{"compound": "tetragonal TlHg3Ba4", "space_group": "I4/mmm", "method": "r²SCAN", "number of electrons in occupied 5p states per Ba atom": 6.0, "mean energy of the filled barium 5p states measured from the Fermi level [eV]": -14.30, "number of electrons in occupied 5d states per Hg atom": 10, "mean energy of the filled mercury 5d states measured from the Fermi level [eV]": -7.49, "number of electrons in occupied 6s states per Tl atom": 1.8, "mean energy of the filled thallium 6s states measured from the Fermi level [eV]": -6.33}